{"compound": "low-density a-InGaZnO₄ model with ρ = 5.24 g·cm⁻³", "system": "O atom (bonded to 1 Ga and 2 Zn; 3.54 Å from the defect) at interstitial H (charge +1; as a hydroxyl; nearest metals Ga at 2.4 Å, Ga at 2.5 Å, Zn at 2.9 Å, Zn at 3.1 Å and Ga at 3.2 Å)", "method": "HSE06 on r2SCAN geometries", "remark": "such values missed their lab check; a learned potential made the glass", "NQCC C_Q for ¹⁷O [MHz]": -5.01}
{"compound": "a-InGaZnO (In:Ga:Zn = 2:1:1)", "system": "O atom (bonded to 2 In, 1 Ga and 1 Zn; 2.68 Å from the defect) at interstitial H (charge -1; as H on metal; nearest metals Ga at 1.8 Å, In at 2.1 Å, Zn at 2.6 Å, Zn at 2.7 Å and In at 3.0 Å)", "method": "r2SCAN", "remark": "such values missed their lab check; a learned potential made the glass; usually not the lowest form at this charge", "NQCC C_Q for ¹⁷O [MHz]": 3.48, "EFG tensor asymmetry": 0.40}